Simulation summary

| crystal | symmetry | method | E_f [eV per atom] |
|---|---|---|---|
| Li2MgSi | No. 186 | r2SCAN | -0.28 |
| Ca4IrN3 | No. 12 | r2SCAN+rVV10 | -0.89 |